Simulation summary

Ti2Co3NiAl10 in Amm2, -0.8% uniaxial strain along [010]
functional: DFT-PBEsol
density of states within about 0.4 eV of the Fermi level: 0.453 states/eV per atom
energy relative to the unstrained cell: 0.645 meV/atom
uniaxial stress, positive in tension: -2.042 GPa

monoclinic Na2Co2TeO6
functional: PBEsol+DMFT
largest lasting moment of a d shell in the paramagnet: 2.875 μB
largest instantaneous moment of a d shell: 2.899 μB

Ti2NbHfSi4 in Pmmm, on the lattice of Ti2NbVSi4
functional: DFT-PBEsol
density of states within about 0.2 eV of the Fermi level: 0.506 states/eV per atom

Zn2SnAs3 in Cm, Cm site ordering
functional: MACE-MPA-0 (machine-learned potential)
bulk modulus: 51 GPa